Calculated properties

MnRhIr6 (P4/mmm) | r2SCAN meta-GGA | sizes of spin moments (with spin-orbit coupling, Mn) 3.37 μB
EuUO4 (R-3m) | r2SCAN meta-GGA | sizes of spin moments (with spin-orbit coupling, Eu) 6.21 μB | sizes of spin moments (with spin-orbit coupling, U) 0.57 μB | net spin moment (with spin-orbit coupling) 6.92 μB per formula unit
tetragonal UPd₂Ge₂ (I4/mmm) | r2SCAN meta-GGA | sizes of spin moments (with spin-orbit coupling, U) 2.38 μB
rhombohedral CeU₄CN₄ (R3̄m) | r2SCAN meta-GGA | sizes of spin moments (with spin-orbit coupling, Ce) 0.04 μB | sizes of spin moments (with spin-orbit coupling, U) 1.26 μB